Simulation summary

compound, case, functional, remark, result
a free-standing (001) film of 6 cation layers cut from polar orthorhombic (Pca21) ZrO2, "polar axis c, at +3% biaxial strain, with 1 × (OH⁻ added on the positive face and H⁺ added on the negative face) per 28 Å² cell", r2SCAN+rVV10, not checked against measurements, "layer-resolved ECoN, cation layer 1 from the positive (P+) polar surface 5.4; layer-resolved ECoN, cation layer 2 from the positive (P+) polar surface 6.8; layer-resolved ECoN, cation layer 3 from the positive (P+) polar surface 6.6; layer-resolved ECoN, cation layer 4 from the positive (P+) polar surface 6.7; layer-resolved ECoN, cation layer 5 from the positive (P+) polar surface 6.0; layer-resolved ECoN, cation layer 6 from the positive (P+) polar surface 5.5"
free-standing (101) slab of tetragonal (P42/nmc) HfO₂ with 4 cation layers, "indexed with a = 3.6 Å, b = 3.6 Å, c = 5.2 Å, no adsorbates", r2SCAN+rVV10, not checked against measurements, "cation layer 1 effective coordination number (layers numbered from the surface, mean of top and bottom) 6.2; cation layer 2 effective coordination number (layers numbered from the surface, mean of top and bottom) 7.1"
free-standing (110) slab of tetragonal (P42/nmc) Hf₀.₅Zr₀.₅O₂ with 6 cation layers, "indexed on a 3.6 × 3.6 × 5.2 Å cell, Hf and Zr in alternate planes, 1×2 cell, bare, held to its symmetry", r2SCAN+rVV10, not checked against measurements; keeps its phase only while its symmetry is held, "cation layer 1 effective coordination number (layers numbered from the surface, mean of top and bottom) 5.3; cation layer 2 effective coordination number (layers numbered from the surface, mean of top and bottom) 6.3; cation layer 3 effective coordination number (layers numbered from the surface, mean of top and bottom) 6.7"
"(101̄0)-cut slab of B4 (wurtzite, P63mc) ZnO with 6 cationic layers and vacuum on both sides", "(2×1) surface cell of 34 Å², 1 NH₃ adsorbed per side", r2SCAN+rVV10, not checked against measurements; sensitive to the arrangement of H, effective coordination number (ECoN) of cation layer 1 from the higher-vacuum-level surface 3.7; effective coordination number (ECoN) of cation layer 2 from the higher-vacuum-level surface 4.0; effective coordination number (ECoN) of cation layer 3 from the higher-vacuum-level surface 4.0; effective coordination number (ECoN) of cation layer 4 from the higher-vacuum-level surface 4.0; effective coordination number (ECoN) of cation layer 5 from the higher-vacuum-level surface 4.0; effective coordination number (ECoN) of cation layer 6 from the higher-vacuum-level surface 3.7